Calculated properties

Nb2V3Ni (space group R-3m, no. 166) | r2SCAN | imaginary part of the interband dielectric function at 3 eV: 18 | imaginary part of the interband dielectric function at 5 eV: 13
PTeCl9 (space group Ima2, no. 46) | r2SCAN+rVV10 | energy separation ΔE to the next valence band: 0.20 eV
ThSn2 (space group Cmcm, no. 63) | r2SCAN | worst-axis resistivity scaling figure of merit ρ0 × λ: 49.3 ×10⁻¹⁶ Ω m²
KBaScCl6 (space group P-31c, no. 163) | r2SCAN+rVV10 shifted to the HSE06 gap | long-wavelength index of refraction: 1.67 | optical permittivity ε_opt: 2.79 | refractive index n (λ = 589 nm): 1.69 | static electronic birefringence: 0.028 | double refraction for 589 nm light: 0.029 | Vd: 37
CePt2In (space group P63/mmc, no. 194) | r2SCAN | cell volume per atom: 21.2 Å3/atom
La2Pt4GaP3 (space group P-4m2, no. 115) | r2SCAN | Ga 4s PDOS per atom integrated over occupied states: 1.2 | occupied Ga 4s band centre relative to EF: -6.89 eV | Ga 4p PDOS per atom integrated over occupied states: 2.1 | occupied Ga 4p band centre relative to EF: -3.66 eV | P 3p PDOS per atom integrated over occupied states: 3.5 | occupied P 3p band centre relative to EF: -4.74 eV
C8H14N2O9 (space group P21, no. 4) | r2SCAN+rVV10 | energy separation ΔE to the next valence band: 0.00 eV
KLi2ScCl6 (space group R3) | r2SCAN shifted to the HSE06 gap | direct optical absorption onset E_onset at 1 μm⁻¹: 5.67 eV | theoretical offset of the absorption onset above the band gap: 0.01 eV | direct optical absorption onset E_onset at 10 μm⁻¹: 5.69 eV | direct absorption coefficient at 589 nm: 0.00 per μm | ideal solar conversion efficiency of a 0.5 micron thick PV cell without phonon-assisted absorption: 0.0 %